Computed values

formula & symmetry & system & experimental value & functional & result \\
\hline
NbNi5 & F-43m & at 2 GPa & - & r2SCAN & lattice constant a 6.511 Å; density 9.299 g/cm³; mean distance to the nearest neighbour 2.427 Å; shortest distance from Nb to its first shell of neighbours 2.700 Å; longest distance from Nb to its first shell of neighbours 2.819 Å; change in volume -0.835 % \\
monoclinic Cd$_2$MnI$_5$Cl & Cm & under uniaxial strain of -3% in the [100] direction & - & r²SCAN+rVV10 & lattice constant a 6.921 Å; lattice constant b 12.64 Å; lattice constant c 6.864 Å; density 5.255 g/cm³; mean distance to the nearest neighbour 2.783 Å; shortest distance from Cd to its first shell of neighbours 2.760 Å \\
hexagonal Zn$_2$WMoN$_4$ & P$\bar{6}$m2 & - & - & r2SCAN & lattice constant a 2.909 Å; lattice constant c 10.76 Å; density 9.827 g/cm³; mean distance to the nearest neighbour 2.136 Å \\
tetragonal In$_2$SnPb & I$\bar{4}$m2 & under uniaxial strain of +2% in the [010] direction & - & r2SCAN & lattice constant a 5.037 Å; lattice constant c 8.874 Å; density 8.197 g/cm³; mean distance to the nearest neighbour 3.356 Å; shortest distance from In to its first shell of neighbours 3.356 Å; longest distance from In to its first shell of neighbours 3.615 Å \\
CdHfN2 & R-3m & -0.8% biaxial strain in the (0001) plane & - & r2SCAN & lattice constant a 3.259 Å; lattice constant c 16.35 Å; density 10.56 g/cm³; mean distance to the nearest neighbour 2.268 Å; shortest distance from Cd to its first shell of neighbours 2.454 Å; longest distance from Cd to its first shell of neighbours 2.454 Å \\
3R-copper indium oxide & - & - & a = 3.292, c = 17.388 Å (delafossite) & HSE06 & lattice constant a 3.310 Å; lattice constant c 17.34 Å; density 6.368 g/cm³; mean distance to the nearest neighbour 1.924 Å; shortest distance from O to its first shell of neighbours 1.838 Å; longest distance from O to its first shell of neighbours 1.838 Å \\
monoclinic YGe & P2$_1$/m & - & - & r2SCAN & lattice constant a 4.286 Å; lattice constant b 3.955 Å; lattice constant c 5.775 Å; density 5.900 g/cm³; mean distance to the nearest neighbour 2.828 Å; mean distance from Y to its 7 nearest neighbours 3.041 Å \\
orthorhombic In$_3$GaP$_3$As & Amm2 & (001) biaxial strain, ε = +3% & - & HSE06 & lattice constant a 4.259 Å; lattice constant b 8.503 Å; lattice constant c 11.35 Å; density 4.704 g/cm³; mean distance to the nearest neighbour 2.499 Å; shortest distance from Ga to its first shell of neighbours 2.423 Å \\